Simulation summary

[r2SCAN+U+rVV10] CaMo2O4 [Fd-3m, No. 227]: largest atomic magnetic moment = 1.76 Bohr magnetons, magnetic polarization J = 0.00 T, energy change from FM to the most stable non-FM ordering = -88 meV per magnetic atom
[evGW0 from r2SCAN] gahnite (zinc aluminate): Eg^dir (evGW₀) = 7.61 eV